## pristine α-Al2O3(0001), surface Al atom (bonded to 3 O, and to C of the adsorbate; 0.4 Å above the adsorbate-free surface's top heavy atom) beside intact adsorbed pyrrole, adsorbed at a surface density of 0.73 × 10¹⁴ per cm²
HSE06 ΔSCF on r²SCAN+rVV10 geometries results
remark: its calibration, in a metal, may not carry over
Al 2p3/2 binding energy (referenced to the vacuum level of the adsorbate-free surface, calibrated to one measured line): 78.25 eV